Computed values

formula; symmetry; theory; remark; energy of mixing from Au2C3S3 and Au2C3Se3 in the P-1 structure [meV/atom]
Au4C6Se3S3; P1; HSE06; doubtful: it includes the strain energy of another functional's geometry; -1.518